DFT results

Ta(NH)Br2* → TaBr2* + NH* on the N-terminated ε-TaN(10-11) surface
functional: harmonic transition-state theory on r²SCAN+rVV10//rev-vdW-DF2
remark: the same calculation in rev-vdW-DF2 missed its lab check on barriers; the saddle has no imaginary mode on a rigid slab
lg(k_fwd/s⁻¹) at 200 °C: 0.3
lg(k_fwd/s⁻¹) at 300 °C: 2.4
lg(k_fwd/s⁻¹) at 400 °C: 3.8
300 °C reverse rate constant per site at unit coverages, log10(k/s⁻¹): 7.5

the aqueous cleavage of the Si-H bond of Si(GeH3)3-H (a cluster model of SiGe) by water, 3 further explicit waters, in pure water, associative path
functional: LC-ωPBE-D3(BJ)/SMD//B3LYP-D4
remark: this method missed its lab check
Gibbs energy of activation at 25 °C taken as the largest increase from the reactants or any preceding minimum: 145.9 kJ/mol
common logarithm of the transition-state theory (TST) rate per bond per second in pure water at 25 °C: -12.8

amorphous MoO3 with an OH density of 4.1 nm⁻², as a model of native Mo oxide, reaction O-H* + Ru(acac)3 → O-Ru(acac)2* + Hacac (Ru(acac)3 = tris(acetylacetonato)ruthenium), 1.46 nm² supercell
functional: HSE06-D3(BJ)//r²SCAN+rVV10
remark: r2SCAN+rVV10 missed its lab check on barriers; an electron probably moves on adsorption; from a constrained structure, not a true saddle; one patch of a glass that a learned potential made; the adsorbed molecule is an ion
activation energy Ea referenced to the adsorbed state: 1.42 eV

aqueous cleavage of the B-O bond of [B(OH)F2-OSiH3]⁻ (a cluster model of borosilicate glass) by acid hydrolysis with H3O⁺, 3 additional explicit water molecules, 1 M etchant, dissociative pathway
functional: ωB97M-V/SMD//B3LYP-D4
remark: this method missed its lab check; no saddle was found, so a constrained structure stands in for it
free energy of the second transition state (formation of the B–O bond) relative to the isolated reactants at 25 °C: 54.5 kJ/mol

freestanding (001)-oriented Hf0.5Zr0.5O2 thin film 6 cation layers thick, cut from the ferroelectric orthorhombic Pca2_1 phase, polar axis c, Hf and Zr in alternate planes, at +1.5% biaxial strain, bare, faces named by its polarization as cut
functional: r²SCAN+rVV10
remark: not checked against measurements; the film left that phase as it relaxed, and what it became depends on the search
average bond length d_avg in cation layer 1 counted from the face on the positive side of the polarization: 2.077 Å
average bond length d_avg in cation layer 2 counted from the face on the positive side of the polarization: 2.125 Å
average bond length d_avg in cation layer 3 counted from the face on the positive side of the polarization: 2.129 Å
average bond length d_avg in cation layer 4 counted from the face on the positive side of the polarization: 2.129 Å
average bond length d_avg in cation layer 5 counted from the face on the positive side of the polarization: 2.125 Å
average bond length d_avg in cation layer 6 counted from the face on the positive side of the polarization: 2.077 Å

Si-doped GaN (P63mc, 2.78% of N sites substituted, 1.2×10²¹ cm⁻³), periodic neutral impurities, r2SCAN lattice of the undoped host, spin-orbit coupling neglected
functional: TASK on r²SCAN geometries
remark: not checked against measurements; the valence band edge is ill-defined
calculated mean energy of the second-lowest minority-spin impurity band in the gap (above the valence band edge): 1.31 eV
calculated bottom of the second-lowest minority-spin impurity band in the gap (above the valence band edge): 1.18 eV
calculated top of the second-lowest minority-spin impurity band in the gap (above the valence band edge): 1.49 eV
filling of the second-lowest minority-spin impurity band in the gap: 13 %
share on Si of the second-lowest minority-spin impurity band in the gap: 22 %
percentage of the second-lowest-energy minority-spin dopant-induced gap band residing on atoms next to silicon: 28 %

amorphous mixed oxide of indium, gallium and zinc in the atomic proportions 4:2:3, metal with a share of the trapped electrons at an O vacancy holding one H (charge -1; with two electrons trapped on metals)
functional: r²SCAN ΔSCF
remark: not checked against measurements; a learned potential made the glass; without the cell's charged background, about 0.2 eV higher per unit of positive charge; most sites may ionize in a larger cell; most sites are probably less stable than at charge +1
average Zn 2p binding energy shift for 4 sites occupied by Zn, with respect to the Zn average in the defect-free film: -0.12 eV
lowest Zn 2p chemical shift from the mean zinc binding energy in the defect-free film (4 sites where the atom is zinc): -0.31 eV
highest Zn 2p core-level shift among 4 Zn sites, relative to the mean Zn 2p binding energy of the defect-free film: 0.18 eV

the aqueous oxidation of the Si-Ge bond of SiH(GeH3)(SiH3)-GeH3 (a cluster model of SiGe) by peracetic acid, 3 further explicit waters, etchant at 1 mol/L, one-step oxidation
functional: ωB97M-V/C-PCM//B3LYP-D4
remark: this method missed its lab check; ωB97M-V's barriers for Ge and SiGe are far above those from measured etch rates
Gibbs energy of activation at 25 °C taken as the largest increase from the reactants or any preceding minimum: 134.9 kJ/mol
decadic logarithm of the Eyring–Polanyi rate per bond in s⁻¹ at 25 °C with etchant at 1 mol dm⁻³: -10.8

gaseous Y(SH)3⁺, doublet, cation of: tris(sulfanyl)yttrium
functional: ωB97X-D3(BJ)
Y partial atomic charge (Hirshfeld): 0.99 e
least positive Hirshfeld charge on one sulfanyl ligand: -0.12 e
most positive Hirshfeld charge on one sulfanyl ligand: 0.07 e
Hirshfeld spin on Y: 0.01
lowest Hirshfeld spin population on one sulfanyl ligand: 0.00
highest Hirshfeld spin population on one sulfanyl ligand: 0.51

otherwise H-covered 4H-SiC(000-1) with bilayer steps, reaction C2H5* → H* + C2H4(g) (β-hydride elimination; the group's β H atom goes to the Si atom that bore the alkyl) at two neighbouring atoms of a step's edge (Si-C2H5 and Si-H), 2.62 nm² cell
functional: RPBE//r²SCAN+rVV10
remark: not checked against measurements
activation barrier: 3.16 eV
Ea,rev (from adsorbed products): 2.61 eV

a-HfO2 with a surface OH coverage of 6.7 per nm², reaction [C2F3O2]* + HfCp(NMe2)3 → NMe2* + [C2F3O2]Hf(C5H5)(NMe2)2* (HfCp(NMe2)3 = (cyclopentadienyl)tris(dimethylamido)hafnium) at a full inhibitor layer of CF3COOH (bound by CF3COOH + OH* → C2O2F3* + H2O; 4.2 per nm²), 1.19 nm² supercell
functional: r²SCAN+rVV10
remark: not checked against measurements; one patch of a glass that a learned potential made
ΔE_rxn (separated reactants → adsorbed products): -0.31 eV

low-density a-InGaZnO4 (ρ = 4.75 g/cm³), O atom (bonded to 1 In and 2 Ga; 2.63 Å from the defect) at an O vacancy (charge 0; the missing O was bonded to 1 In, 2 Ga and 1 Zn; nearest metals Ga at 1.6 Å, In at 2.1 Å, Ga at 2.2 Å, Zn at 2.5 Å and Ga at 2.9 Å)
functional: r²SCAN
remark: such values missed their lab check; a learned potential made the glass
C_Q(¹⁷O): 5.35 MHz
quadrupolar asymmetry parameter ηQ: 0.69